Calculated properties

r2SCAN predicts that CaPt4Si2 (P4_2/mnm, no. 136) has a shear elastic modulus of 57 GPa and a Young modulus of 154 GPa.
HSE06 gives MnIrO4 (I4_1md, no. 109) a calculated Eg^dir of 1.54 eV.
HSE06 with spin-orbit coupling where it matters, averaged at 300 K, over all directions gives Ca4HfN4 (P-1, no. 2) a ⟨mh*⟩ (HSE06) of 2.53 m_0.
r2SCAN+rVV10 predicts that BiTiNbO6 (P1, no. 1) has a magnetic moment per atom of 0.00 μ_B/atom.
r2SCAN, with independent particles gives Ag2ZnIn2S5 (C222_1, no. 20) (gap: own) a maximum principal long-wavelength index of refraction of 2.58 and a single-oscillator energy E0 of 3.7 eV.
r2SCANh gives CsLaO2 (P63/mmc) an optical permittivity ε_opt of 3.67, a lowest zone-centre optical mode frequency of 34 cm-1 and a highest phonon frequency at Γ with the non-analytical term correction of 459 cm-1.
r2SCAN predicts that ZrTi3N4 (Cmmm, no. 65) has a r2SCAN Fermi-surface spread of the superconducting gap Δk, including any spin-orbit correction of 35 %, a clean-limit London penetration depth (r2SCAN, with any spin-orbit correction) of 37 nm, a clean-limit coherence length (r2SCAN, with any SOC correction) of 37 nm, an electron–phonon coupling constant times mean square phonon energy (r2SCAN, including any spin–orbit correction) of 1206 meV² and an α²F-weighted log-average phonon energy from r2SCAN, including any correction for SOC of 29.6 meV.
Boltzmann equation in r2SCAN, with Li's mass set to 107.9 gives LiAlTe2 (I-42d) (temperature: 300, mass of: Li, mass: 107.9) a κl,avg (300 K, BTE, r2SCAN, mass of one element modified) of 2.80 W/m·K, a r2SCAN Boltzmann-transport lattice thermal conductivity κl along the best-conducting direction at 300 K after mass substitution on one element of 3.05 W/m·K, a lowest directional κL at 300 K (r2SCAN, phonon BTE, mass of one element altered) of 2.67 W/m·K, a ratio of maximum to minimum directional lattice thermal conductivity at 300 K from the Boltzmann transport equation with r2SCAN and an altered atomic mass for one element of 1.14, an orientationally averaged lattice thermal conductivity κl at 300 K with monoisotopic elements and mass substitution on one species (Peierls–Boltzmann equation, r2SCAN) of 2.85 W/m·K and a mean fractional linewidth ⟨Γ/ω⟩ at T = 300 K from the phonon BTE (r2SCAN, one element assigned a different mass) of 1.50 %.
phonons at Γ and the response to a field (r2SCAN+rVV10) predicts that tetradymite (Bi2Te2S) (temperature: 600, bands: hse06, carriers: holes, doping: 19) has a static dielectric constant εs (AMSET input) of 59.8 and an effective polar optical phonon energy of 23 meV.
Boltzmann equation in r2SCAN predicts that Ga8BiAs7 (F-43m) has a lattice thermal conductivity anisotropy ratio κ_max/κ_min at 300 K (BTE, r2SCAN) of 1.00, a lowest directional κL at 300 K (r2SCAN, phonon BTE) of 18.41 W/m·K, a mean fractional phonon linewidth ⟨Γ/ω⟩ at T = 300 K from r²SCAN of 0.5 % and a r2SCAN BTE lattice thermal conductivity at 300 K, averaged over x, y and z of 18.41 W/m·K.
r2SCAN gives the (0 4 1) facet of TaWB (Cmcm, no. 63) a specific surface energy of 3.70 J m-2.
Boltzmann equation in r2SCAN predicts that InAl2P3 (Cc, no. 9) has a proportion of κL due to wave-like phonon tunnelling at 300 K (Boltzmann equation, r2SCAN) of 0.00 %, a lattice thermal conductivity anisotropy ratio κ_max/κ_min at 300 K (BTE, r2SCAN) of 1.21, a minimum over directions of the r2SCAN lattice thermal conductivity (LTC) at 300 K of 21.6 W/m·K, a mean phonon Γ/ω at 300 K (r2SCAN BTE) of 0.50 % and a r2SCAN BTE lattice thermal conductivity at 300 K, averaged over x, y and z of 24.32 W/m·K.
HSE06 gives Na2MgSiO4 (Pc, no. 7) a formation energy of -2.54 eV per atom.
r2SCAN+rVV10 predicts that AlTe (P6_3/mmc, no. 194) has a D_calc of 4.09 g/cc, an energy relative to the most stable decomposition products of 3 meV atom⁻¹ and an atomisation energy per atom of 3.55 eV per atom.
HSE06 gives Gd5Ru2O12 (C2/m, no. 12) a calculated VBM–CBM gap of 2.11 eV.
r2SCAN with independent particles and HSE06's gap predicts that Ga7AlO12 (P-1, no. 2) has an Abbe value of 45.9, a polarization-dependent absorption edge shift of 0.69 eV, an ion-clamped dielectric constant within the independent-particle approximation (IPA) of 3.39, a theoretical maximum solar cell efficiency for a film 500 nm thick of 0.0 % and an α(589 nm) of 0.00 per μm.